Calculated properties

near-interface O vacancy in Al₂O₃/In₀.₅Ga₀.₅As(110), 1.8 Å into the amorphous Al2O3 from interface 2, the lower (110) face of In0.5Ga0.5As against Al2O3, at a site bonded to 3 Al
functional: HISS
remark: one site in one model; shallow levels aren't counted
charge state with the lowest formation energy at every Fermi level in the In₀.₅Ga₀.₅As gap: 0.00 e

P on In's site near the interface of pseudomorphic In0.5Ga0.5As on InP(001), 3.8 Å into the InP from interface 1, at a site bonded to 4 P
functional: r2SCAN
remark: one site in one model; shallow levels aren't counted
charge state with the lowest formation energy at every Fermi level in the In₀.₅Ga₀.₅As gap: 2 e